Calculated properties

When gaseous NC4H8 (name: the neutral radical of the pyrrolidino ligand) is calculated with binary-encounter-Bethe (BEB) theory on G0W0 levels//ωB97X-D3(BJ) (remark: not checked against measurements), the electron-impact total ionization cross section (TICS) at 70 eV is 13.0 Å², the electron-impact total ionization cross section (TICS) at 100 eV is 12.7 Å², the electron-impact total ionization cross section (TICS) at 200 eV is 10.1 Å², the electron-impact total ionization cross section (TICS) at 500 eV is 5.92 Å² and the electron-impact total ionization cross section (TICS) at 1000 eV is 3.59 Å².
When gaseous BMe2I (name: iododimethylborane) is calculated with binary-encounter-Bethe (BEB) theory on G0W0 levels//ωB97X-D3(BJ) (remark: not checked against measurements), the electron-impact total ionization cross section (TICS) at 70 eV is 13.9 Å², the electron-impact total ionization cross section (TICS) at 100 eV is 13.0 Å², the electron-impact total ionization cross section (TICS) at 200 eV is 9.79 Å², the electron-impact total ionization cross section (TICS) at 500 eV is 5.52 Å² and the electron-impact total ionization cross section (TICS) at 1000 eV is 3.29 Å².
We ran binary-encounter-Bethe (BEB) theory on G0W0 levels//ωB97X-D3(BJ) on gaseous IO (name: iodine monoxide) (remark: not checked against measurements) and found that its electron-impact total ionization cross section (TICS) at 70 eV is 6.41 Å², its electron-impact total ionization cross section (TICS) at 100 eV is 6.18 Å², its electron-impact total ionization cross section (TICS) at 200 eV is 4.86 Å², its electron-impact total ionization cross section (TICS) at 500 eV is 2.83 Å² and its electron-impact total ionization cross section (TICS) at 1000 eV is 1.71 Å².
When gaseous GePhCl3 (name: trichloro(phenyl)germane) is calculated with binary-encounter-Bethe (BEB) theory on G0W0 levels//ωB97X-D3(BJ) (remark: not checked against measurements), the electron-impact total ionization cross section (TICS) at 70 eV is 26.5 Å², the electron-impact total ionization cross section (TICS) at 100 eV is 25.5 Å², the electron-impact total ionization cross section (TICS) at 200 eV is 19.7 Å², the electron-impact total ionization cross section (TICS) at 500 eV is 11.3 Å² and the electron-impact total ionization cross section (TICS) at 1000 eV is 6.82 Å².
When gaseous WH2Cl3 (name: trichlorodihydridotungsten) is calculated with binary-encounter-Bethe (BEB) theory on G0W0 levels//ωB97X-D3(BJ) (remark: not checked against measurements; a structure keeps a stray imaginary mode), the electron-impact total ionization cross section (TICS) at 70 eV is 16.3 Å², the electron-impact total ionization cross section (TICS) at 100 eV is 15.6 Å², the electron-impact total ionization cross section (TICS) at 200 eV is 12.0 Å², the electron-impact total ionization cross section (TICS) at 500 eV is 6.90 Å² and the electron-impact total ionization cross section (TICS) at 1000 eV is 4.14 Å².
We ran binary-encounter-Bethe (BEB) theory on Hartree-Fock orbitals with an ωB97M-V threshold on gaseous SeMe(NHtBu) (name: (tert-butylamido)(methyl)selenium) (remark: not checked against measurements) and found that its electron-impact total ionization cross section (TICS) at 70 eV is 19.9 Å², its electron-impact total ionization cross section (TICS) at 100 eV is 19.2 Å², its electron-impact total ionization cross section (TICS) at 200 eV is 15.0 Å², its electron-impact total ionization cross section (TICS) at 500 eV is 8.72 Å² and its electron-impact total ionization cross section (TICS) at 1000 eV is 5.26 Å².
We ran binary-encounter-Bethe (BEB) theory on G0W0 levels//ωB97X-D3(BJ) on gaseous AlCl(SH) (name: chloro(sulfanyl)aluminium) (remark: not checked against measurements) and found that its electron-impact total ionization cross section (TICS) at 70 eV is 10.9 Å², its electron-impact total ionization cross section (TICS) at 100 eV is 10.1 Å², its electron-impact total ionization cross section (TICS) at 200 eV is 7.44 Å², its electron-impact total ionization cross section (TICS) at 500 eV is 4.12 Å² and its electron-impact total ionization cross section (TICS) at 1000 eV is 2.44 Å².
When gaseous OsBr2 (name: osmium dibromide) is calculated with binary-encounter-Bethe (BEB) theory on G0W0 levels//ωB97X-D3(BJ) (remark: not checked against measurements), the electron-impact total ionization cross section (TICS) at 70 eV is 14.4 Å², the electron-impact total ionization cross section (TICS) at 100 eV is 13.5 Å², the electron-impact total ionization cross section (TICS) at 200 eV is 10.3 Å², the electron-impact total ionization cross section (TICS) at 500 eV is 5.89 Å² and the electron-impact total ionization cross section (TICS) at 1000 eV is 3.53 Å².
We ran binary-encounter-Bethe (BEB) theory on G0W0 levels//ωB97X-D3(BJ) on gaseous CoBr(CO) (name: bromo(carbonyl)cobalt) (remark: not checked against measurements) and found that its electron-impact total ionization cross section (TICS) at 70 eV is 10.6 Å², its electron-impact total ionization cross section (TICS) at 100 eV is 10.7 Å², its electron-impact total ionization cross section (TICS) at 200 eV is 9.16 Å², its electron-impact total ionization cross section (TICS) at 500 eV is 5.84 Å² and its electron-impact total ionization cross section (TICS) at 1000 eV is 3.68 Å².
When gaseous WOBr2 (name: dibromooxotungsten) is calculated with binary-encounter-Bethe (BEB) theory on G0W0 levels//ωB97X-D3(BJ) (remark: not checked against measurements; a ground state's spin is unsure), the electron-impact total ionization cross section (TICS) at 70 eV is 14.6 Å², the electron-impact total ionization cross section (TICS) at 100 eV is 14.0 Å², the electron-impact total ionization cross section (TICS) at 200 eV is 10.9 Å², the electron-impact total ionization cross section (TICS) at 500 eV is 6.30 Å² and the electron-impact total ionization cross section (TICS) at 1000 eV is 3.80 Å².
We ran binary-encounter-Bethe (BEB) theory on G0W0 levels//ωB97X-D3(BJ) on gaseous SFCl (name: chlorofluorosulfur) (remark: not checked against measurements) and found that its electron-impact total ionization cross section (TICS) at 70 eV is 7.63 Å², its electron-impact total ionization cross section (TICS) at 100 eV is 7.54 Å², its electron-impact total ionization cross section (TICS) at 200 eV is 6.11 Å², its electron-impact total ionization cross section (TICS) at 500 eV is 3.64 Å² and its electron-impact total ionization cross section (TICS) at 1000 eV is 2.22 Å².
When gaseous SiHI (name: iodosilylene) is calculated with binary-encounter-Bethe (BEB) theory on G0W0 levels//ωB97X-D3(BJ) (remark: not checked against measurements), the electron-impact total ionization cross section (TICS) at 70 eV is 9.80 Å², the electron-impact total ionization cross section (TICS) at 100 eV is 8.82 Å², the electron-impact total ionization cross section (TICS) at 200 eV is 6.26 Å², the electron-impact total ionization cross section (TICS) at 500 eV is 3.38 Å² and the electron-impact total ionization cross section (TICS) at 1000 eV is 1.97 Å².
We ran binary-encounter-Bethe (BEB) theory on G0W0 levels//ωB97X-D3(BJ) on gaseous SeCl2 (name: selenium dichloride) (remark: not checked against measurements) and found that its electron-impact total ionization cross section (TICS) at 70 eV is 11.0 Å², its electron-impact total ionization cross section (TICS) at 100 eV is 10.4 Å², its electron-impact total ionization cross section (TICS) at 200 eV is 7.86 Å², its electron-impact total ionization cross section (TICS) at 500 eV is 4.42 Å² and its electron-impact total ionization cross section (TICS) at 1000 eV is 2.63 Å².